Calculated properties

Within rev-vdW-DF2, (CH3)3CNH2 on PF3/Ir(111) at a precoverage of 2.9 PF3/nm² (supercell area of 1.03 nm²) is found to have a Bader charge on the adsorbate (net) of 0.26 e, a work-function difference between the surface with and without the adsorbate of -0.91 eV and a harmonic ν_max of the adsorbate of 3325 cm^-1.